Calculated properties

Task: estimate the revPBE result for Sb substituting for Ge (next to 1 Mo, 5 Si and 4 W) in W2MoGe2Si4 (space group Cm) (1 in 6) (remark: doubtful: it includes the strain energy of another functional's geometry).
Answer: substitution energy 1.5 eV

Task: estimate the r²SCAN result for a Fe_Pt center in NiPtSi2 (space group P4mm, no. 99) (site fraction 1/8) (remark: doubtful).
Answer: substitution energy 0.5 eV

Q: What does PET-MAD-S 1.6 (machine-learned potential) give for a Pb_In center in ordered In0.5Al0.5P0.5Sb0.5 (space group P3m1, no. 156) (site fraction 1/9)?
A: The substitution energy is 1.1 eV.

Task: estimate the GGA-PBEsol result for a Cr_Mn center in Pd2Mn (space group Pnma, no. 62) (site fraction 1/8).
Answer: substitution energy 0.6 eV

Task: estimate the LDA result for a Pb_In center in InTi2N MAX phase (site fraction 1/8) (remark: doubtful: it includes the strain energy of another functional's geometry).
Answer: substitution energy 0.6 eV

Q: What does GGA-PBE give for a Li_Ge center (site 2 of 2) in Ge2BiSb3Te8 (space group P1, no. 1) (site fraction 1/4)?
A: The substitution energy is -1.2 eV.

Task: estimate the PBE+D3(BJ) result for a Sn_As center (site 5 of 6) in Ga2InAs3 (space group P3m1, no. 156) (site fraction 1/18) (remark: doubtful: it includes the strain energy of another functional's geometry).
Answer: substitution energy 1.5 eV

Q: What does LDA give for a Sn_Ga center (next to 1 Ga and 3 Se) in ordered GaSe0.5S0.5 (space group P-6m2, no. 187) (site fraction 1/16) (remark: doubtful: it includes the strain energy of another functional's geometry)?
A: The substitution energy is 1.6 eV.

Task: estimate the GGA-PBEsol result for a Ti_Ga center (site 1 of 2) in InGa2P3 (space group P3m1, no. 156) (site fraction 1/8).
Answer: substitution energy 0.5 eV

Q: What does GGA-PBE give for a Cr_V center in VTiSi4 (space group P2_1/m, no. 11) (site fraction 1/4)?
A: The substitution energy is 0.8 eV.

Task: estimate the r2SCAN+rVV10 result for a Cd_Al center in Al2Li3 (space group R-3m, no. 166) (+1% (0001) biaxial strain ({111} of the parent cubic lattice), 1 out of 14 replaced) (remark: doubtful: it includes the strain energy of another functional's geometry).
Answer: substitution energy -0.1 eV

Q: What does PET-OMat-S (machine-learned potential) give for Sb substituting for Ge in Sn2CGe (space group P-4m2) (1 in 8)?
A: The substitution energy is 0.5 eV.

Task: estimate the GGA-PBE result for a Bi_V center in beta-V2H (space group C2/m, no. 12) (site fraction 1/24).
Answer: substitution energy 1.3 eV

Q: What does GGA-PBEsol give for a Re_Nb center in SbNbTe4 (space group P2/m, no. 10) (site fraction 1/4)?
A: The substitution energy is 1.7 eV.

Q: What does r2SCAN+rVV10 give for a Ni_Si center in Ta2Si (space group I4/mcm, no. 140) (site fraction 1/8)?
A: The substitution energy is 0.4 eV.

Task: estimate the MACE-MPA-0 (machine-learned potential) result for Zn substituting for Al in ScIn2AlO6 (space group R3) (1 in 4).
Answer: substitution energy 4.9 eV

Q: What does r2SCAN+D3(BJ) give for an As_P center in cubic GaP (site fraction 1/16) (remark: doubtful: it includes the strain energy of another functional's geometry)?
A: The substitution energy is 0.2 eV.

Q: What does GGA-PBE give for a P_C center in ordered Si1.5Ge0.5C (space group I-4m2, no. 119) (site fraction 1/10) (remark: doubtful: it includes the strain energy of another functional's geometry)?
A: The substitution energy is 0.4 eV.

Task: estimate the MACE-MPA-0 (machine-learned potential) result for a Mg_Zn center (next to 5 Pt and 1 Zn) in Zn3Pt3Ge2 (space group Pm, no. 6) (site fraction 1/12) (remark: doubtful: it relaxed to a cell whose proportions differ from the given one's by over 8%).
Answer: substitution energy -0.5 eV

Task: estimate the PET-OMat-S (machine-learned potential) result for a P_Si center (site 2 of 4) in TiSi4C5 (space group R3m, no. 160) (site fraction 1/16).
Answer: substitution energy 0.5 eV

Q: What does GGA-PBE give for a Ga_Si center in HfSiN2O (space group P2_1, no. 4) (site fraction 1/6)?
A: The substitution energy is 4.0 eV.

Task: estimate the PBEsol+D3(BJ) result for Hg substituting for Al in AlInGa2O6 (space group R3) (1 in 4) (remark: doubtful: it includes the strain energy of another functional's geometry).
Answer: substitution energy 8.4 eV

Q: What does PET-OMAD-S (machine-learned potential) give for a Bi_Sn center in ordered Sn0.25Si0.25Ge0.5 (space group P3m1, no. 156) (site fraction 1/9)?
A: The substitution energy is 0.8 eV.

Task: estimate the GGA-PBE result for a Pt_Ru center in face-centered cubic Ru (site fraction 1/27).
Answer: substitution energy -0.3 eV

Task: estimate the PET-OMat-S (machine-learned potential) result for a Sb_Te center (6-fold site) in GeBi2Te4 (space group R-3m, no. 166) (site fraction 1/16) (remark: doubtful: it includes the strain energy of another functional's geometry).
Answer: substitution energy 0.9 eV

Task: estimate the GGA-PBE result for an Al_Si center in ordered Ge1.5Si1.5N4 (space group P-6, no. 174) (site fraction 1/6) (remark: doubtful: it includes the strain energy of another functional's geometry).
Answer: substitution energy 1.0 eV

Task: estimate the PET-OMat-S (machine-learned potential) result for a vanadium-for-W substitution in WSiC2 (space group R3m, no. 160) (site fraction 1/7).
Answer: substitution energy -0.7 eV

Task: estimate the PET-OMat-S (machine-learned potential) result for Zn substituting for In in Sc3In2N5 (space group C2/m) (1 in 6).
Answer: substitution energy 0.5 eV

Task: estimate the GGA-PBEsol result for Al substituting for Ge (site 1 of 3) in SnGe3C4 (space group Pm) (1 in 12) (remark: doubtful: it includes the strain energy of another functional's geometry).
Answer: substitution energy -0.8 eV

Task: estimate the GGA-PBEsol result for a Pb_In center (site 5 of 5) in AlIn5P4As2 (space group Cm, no. 8) (site fraction 1/15) (remark: doubtful: it includes the strain energy of another functional's geometry).
Answer: substitution energy 1.3 eV

Task: estimate the LDA result for a Lu_Sc center in Co2NbScSb2 (space group R3m, no. 160) (site fraction 1/4).
Answer: substitution energy 0.4 eV

Q: What does r²SCAN give for N substituting for S in defect chalcopyrite ZnGa2S4 (space group I-4) (1 in 20)?
A: The substitution energy is 2.7 eV.